Computed values

We ran DFT (LDA) on SnPt2SSe5 in P3m1 (remark: doubtful: it includes the strain energy of another functional's geometry) and found that its E_f is -0.4 eV atom⁻¹.